First-principles data

compound; case; theory; remark; result
bare Cu(111); "Al atom (in C2H6Al; bonded to 2 C, and to 3 Cu of the surface) of the adsorbed product of the step AlMe3 → AlMe2* + Me*, coverage 1.14 per nm²"; r²SCAN+rVV10; the product may have lower forms; "Al-C bond distance 1.97 Å; shortest Al–Cu bond length to the surface 2.49 Å; distance from Al to the farthest surface Cu atom bonded to it 2.83 Å; perpendicular height above the outermost heavy atom of the adsorbate-free substrate 2.1 Å"
bare, unpassivated (111) Cu2O; "Al atom (in CH3Al; bonded to C, and to 3 O of the surface) of reacted AlMe3 (split into CH3Al (on O), CH3 (on O) and CH3CuO (with CuO from the slab, with no bond to the surface)), coverage 0.81 per nm²"; r²SCAN+rVV10; "another termination may be more stable; the surface is metastable, as it has a lower form; includes a rearrangement of the slab; other products may be lower"; "Al-C bond distance 1.94 Å; shortest Al–O bond length to the surface 1.77 Å; distance from Al to the farthest surface O atom bonded to it 1.80 Å; perpendicular height above the outermost heavy atom of the adsorbate-free substrate 1.2 Å"